Simulation summary

* cadmium sulfide CdS [P6₃/mmc]: HSE06@PBE calculated energy band gap 1.41 eV; vs experimental value: CdS (phase not stated): band gap = 2.4 eV (bulk macrocrystals)
* Sn₃Ge₃N₈ [P6̄], (0001) biaxial strain, ε = -3%: PBE+D3(BJ) calculated energy band gap 1.11 eV
* Sc₂GeSiO₇ [Cm]: HSE03 calculated energy band gap 6.26 eV
* reidite-type HfSiO₄: DFT (PBEsol) calculated energy band gap 4.82 eV; vs experimental value: HfSiO4 (amorphous): band gap = 6.0 eV
* GeSnSSe [R3m]: HSEsol calculated energy band gap 0.31 eV
* PdBi2 [Pnnm]: revPBE calculated energy band gap 0.00 eV; vs experimental value: PdBi2 (α, C2/m): band gap = 0 eV (a metal, no gap)
* CsInSn2O6 [P4/mmm]: DFT (PBEsol) calculated energy band gap 0.00 eV
* W₂Mo₂S₃Se₅ [P3m1]: hybrid DFT (HSE06) calculated energy band gap 0.90 eV